First-principles data

Compound; Symmetry; Method; Result
NiTlNaF₆; #163; r2SCAN+U; "me* in the ab plane 0.75 mₑ; effective electron mass in the c direction 0.90 mₑ"
MnSr₂S₃; #62; DFT-r2SCAN; "effective electron mass in the b direction 0.59 mₑ; electron effective mass along a 0.88 mₑ; effective electron mass in the c direction 1.1 mₑ"
Cr₄Mn₅O₁₂; #2; r2SCAN+U; "effective mass of electrons at an angle of 12° to the crystallographic b axis 4.6 mₑ; me* at 18° from [111] 9.7 mₑ; me* at 18° from [10−1] 48 mₑ"
rubidium tetrathiotungstate; #62; r2SCAN+rVV10; "effective electron mass in the b direction 0.73 mₑ; effective electron mass in the c direction 1.7 mₑ; electron effective mass along a 1.8 mₑ"
IrCrBr₆; #5; r2SCAN+U+rVV10; "me* at 5° from [101] 1.4 mₑ; effective electron mass in the b direction 6.3 mₑ; me* at 6° from [10−1] 20 mₑ"
CsNbB2O6; Pmn21; DFT-r2SCAN; "effective electron mass in the b direction 0.74 mₑ; effective electron mass in the c direction 1.2 mₑ; electron effective mass along a 1.8 mₑ"
Mn4O(PO4)2; P21/c; r2SCAN+U; "effective electron mass in the b direction 0.48 mₑ; me* (21° from a*) 0.50 mₑ; me* at 10° from [10−1] 0.52 mₑ"
K2TlMnCl8; P-1; r2SCAN+U+rVV10; "me* along [10−1] 1.2 mₑ; me* at 9° from [111] 14 mₑ; electron effective mass at 18° from the normal to the ac plane 35 mₑ"
ternary skutterudite Rh₂Ge₃S₃; #148; DFT-r2SCAN; "me* in the ab plane 1.5 mₑ; effective electron mass in the c direction 1.3 mₑ"
C₂₆H₃₂N₂O₈; #2; r2SCAN+rVV10; "electron effective mass along a 2.2 mₑ; effective mass of electrons at an angle of 8° to the crystallographic b axis 40 mₑ"
ZrCu₂TeSeS; #12; DFT-r2SCAN; "effective electron mass in the b direction 0.44 mₑ; me* (12° from a*) 1.2 mₑ; electron effective mass at 12° from the c axis 3.8 mₑ"
C₅H₆AgNO₃; #14; r2SCAN+rVV10; "me* at 10° from [10−1] 2.3 mₑ; me* (29° from a*) 4.8 mₑ; effective electron mass in the b direction 5.6 mₑ"
InMgCuTe₃; #8; r2SCAN+rVV10; "effective electron mass in the b direction 0.13 mₑ; effective electron mass in the c direction 0.13 mₑ; conduction-band effective mass along the bc-plane normal 0.16 mₑ"
Zr4O5N2; P1; DFT-r2SCAN; "me* at 3° from [1−10] 0.78 mₑ; effective electron mass at 7° to the ab-plane normal 0.96 mₑ; me* at 6° from [110] 1.3 mₑ"
C₁₆H₁₃Cl; #2; r2SCAN+rVV10; "me* at 18° from [110] 2.1 mₑ; effective electron mass at 24° to the ab-plane normal 4.9 mₑ; me* at 30° from [101] 11 mₑ"
TaAlCa₂O₆; #87; DFT-r2SCAN; "me* in the ab plane 1.6 mₑ; effective electron mass in the c direction 1.0 mₑ"
higher manganese silicide Mn₄Si₇; -; DFT-r2SCAN; "me* in the ab plane 4.5 mₑ; effective electron mass in the c direction 32 mₑ"
RuSnAcO₆; #163; DFT-r2SCAN; "me* in the ab plane 2.6 mₑ; effective electron mass in the c direction 23 mₑ"
TiScRbBr₆; #15; r2SCAN+U+rVV10; "electron effective mass at 6° from the a axis 21 mₑ; effective electron mass in the b direction 31 mₑ; effective electron mass at 6° to the ab-plane normal 41 mₑ"
NaBrO₂·3H₂O; #2; r2SCAN+rVV10; "electron effective mass at 5° from the a axis 0.56 mₑ; effective mass of electrons at an angle of 15° to the crystallographic b axis 6.4 mₑ"
Ca₄P₆O₁₉; #2; DFT-r2SCAN; "me* at 16° from [111] 0.51 mₑ; me* at 19° from [1−10] 0.52 mₑ; me* at 16° from [11−1] 0.58 mₑ"
Cu2MnGeTe2S2; Fmm2; DFT-r2SCAN; "effective electron mass in the b direction 0.29 mₑ; effective electron mass in the c direction 0.70 mₑ; electron effective mass along a 1.2 mₑ"
Rb3KLi2Bi2; P3m1; r2SCAN+rVV10; "me* in the ab plane 0.12 mₑ; effective electron mass in the c direction 0.17 mₑ"
RbNa2VS4; I-42m; r2SCAN+rVV10; "me* in the ab plane 1.5 mₑ; effective electron mass in the c direction 1.2 mₑ"